First-principles data

| Compound | Case | Theory | Remark | Result |
|---|---|---|---|---|
| scission of surface-bound Al(CH3)3 into surface-bound Al(CH3)2 and CH3 on Rh(111) predosed with Cl to 6.0 atoms/nm² | 1.01 nm² cell | harmonic transition-state theory on optB88-vdW//rev-vdW-DF2 | the same calculation in rev-vdW-DF2 missed its lab check on clean surfaces' barriers; the layer rearranges into a higher form than its reference, and a lower one may exist; may be too fast, as any rise to the separated fragments isn't counted | lg(k_fwd/s⁻¹) at 200 °C 12.2; lg(k_fwd/s⁻¹) at 300 °C 12.2; lg(k_fwd/s⁻¹) at 400 °C 12.3; base-10 logarithm of the reaction probability per incident gas molecule at 300 °C, if not blocked by the layer 0.0 |
| CHCH(C)O* dissociation into CHCHO* and C* on Ir(211) | - | harmonic transition-state theory on r²SCAN+rVV10//rev-vdW-DF2 | the same calculation in rev-vdW-DF2 missed its lab check on barriers | lg(k_fwd/s⁻¹) at 200 °C 6.8; lg(k_fwd/s⁻¹) at 300 °C 7.9; lg(k_fwd/s⁻¹) at 400 °C 8.7; log10(k_rev/s⁻¹) at 300 °C, per site at unit coverages 1.1 |
| the reaction CH3CHO* → CH3CO* + H* on Mo(110) | - | harmonic transition-state theory on optB88-vdW//rev-vdW-DF2 | the same calculation in rev-vdW-DF2 missed its lab check on barriers | lg(k_fwd/s⁻¹) at 200 °C 11.0; lg(k_fwd/s⁻¹) at 300 °C 11.4; lg(k_fwd/s⁻¹) at 400 °C 11.7; log10(k_rev/s⁻¹) at 300 °C, per site at unit coverages 5.4; log10 of the reactive sticking probability at 300 °C 0.0 |
| decomposition of surface-bound CH3CO to surface-bound CH2CO and hydrogen adatom on Ru(10-15) | - | harmonic transition-state theory on r²SCAN+rVV10//rev-vdW-DF2 | the same calculation in rev-vdW-DF2 missed its lab check on barriers | lg(k_fwd/s⁻¹) at 200 °C 10.3; lg(k_fwd/s⁻¹) at 300 °C 10.7; lg(k_fwd/s⁻¹) at 400 °C 10.9; log10(k_rev/s⁻¹) at 300 °C, per site at unit coverages 6.6 |
| decomposition of surface-bound SiCl4 to surface-bound SiCl3 and chlorine adatom on W(110) | - | harmonic transition-state theory on optB88-vdW//rev-vdW-DF2 | the same calculation in rev-vdW-DF2 missed its lab check on barriers; the saddle is mainly another motion than the bond's breaking | lg(k_fwd/s⁻¹) at 200 °C 11.3; lg(k_fwd/s⁻¹) at 300 °C 11.5; lg(k_fwd/s⁻¹) at 400 °C 11.6; log10(k_rev/s⁻¹) at 300 °C, per site at unit coverages -10.8; log10 of the reactive sticking probability at 300 °C -0.1 |
| the reaction H2O* + O* → 2 OH* on Al/Sc-terminated Al3Sc(111) | - | harmonic transition-state theory on rev-vdW-DF2 | this method missed its lab check on barriers | common logarithm of the rate constant of the forward reaction in s⁻¹ per site, at 200 °C and unit coverages 8.2; common logarithm of the rate constant of the forward reaction in s⁻¹ per site, at 300 °C and unit coverages 8.9; common logarithm of the rate constant of the forward reaction in s⁻¹ per site, at 400 °C and unit coverages 9.4; log10(k_rev/s⁻¹) at 300 °C, per site at unit coverages 9.4 |
| decomposition of surface-bound CH3C(CH2)NH to surface-bound CH3C(CH2)N and hydrogen adatom on Cu(111) | - | harmonic transition-state theory on r²SCAN+rVV10//rev-vdW-DF2 | the same calculation in rev-vdW-DF2 missed its lab check on barriers | lg(k_fwd/s⁻¹) at 200 °C -2.6; lg(k_fwd/s⁻¹) at 300 °C 0.1; lg(k_fwd/s⁻¹) at 400 °C 2.0; log10(k_rev/s⁻¹) at 300 °C, per site at unit coverages 3.0 |
| the reaction H2* → 2 H* on Si-terminated tetragonal MoSi2(112) precovered with 9.7 H per nm² | 1.24 nm² cell | harmonic transition-state theory on rev-vdW-DF2 | this method missed its lab check on clean surfaces' barriers; the barrier may be too high, as the path starts above the reactants' lowest state; the surface itself rearranges; the layer rearranges into a higher form than its reference, and a lower one may exist; DFT didn't follow the whole path | lg(k_fwd/s⁻¹) at 200 °C -4.0; lg(k_fwd/s⁻¹) at 300 °C -1.5; lg(k_fwd/s⁻¹) at 400 °C 0.2; base-10 logarithm of the reaction probability per incident gas molecule at 300 °C, if not blocked by the layer -12.9 |